DFT results

crystal	symmetry	system	theory	result
Ge3Si3N8	C2, monoclinic	neutral point defect Ge_Si (site 2 of 2), 28-atom cell, from the pure elements	SevenNet-l3i5 (machine-learned potential)	defect formation enthalpy ΔH_f 2.26 eV
Ag2BC	P-6m2	-	SevenNet-0 (machine-learned potential)	volume per atom 12.7 Å^3/atom